First-principles data

crystal; space group; case; functional; remark; lowest Γ-point phonon frequency excluding acoustic modes (imaginary reported as negative) [cm^-1]
tetragonal ordered Cd0.5Zn0.5O; P-4m2, no. 115; +1.2% isotropic strain within the (001) plane; DFT (LDA); -; 96.79
tetragonal GaLiO2; P4/mmm, no. 123; -; PBE+D3; doubtful; 132.8